Simulation summary

crystal & symmetry & case & functional & result \\
\hline
NiTa$_4$ & No. 87 & - & vdW-DF2 & electronic DOS in a window of about ±0.2 eV centered on the Fermi energy 1.128 states/eV per atom \\
YScO4 & Cm & +1% biaxial strain in the (001) plane, other dimensions held & GGA-PBEsol & E$_{strained}$ − E$_{unstrained}$ 2.446 meV atom⁻¹; avg. in-plane stress (+ = tension) 3.813 GPa \\
RuNiZr$_2$ & No. 26 & - & GGA-PBEsol & heat of formation -0.46 eV atom⁻¹ \\
FeMnGe & No. 59 & 6 GPa & r²SCAN & calculated E$_g$ 0.00 eV \\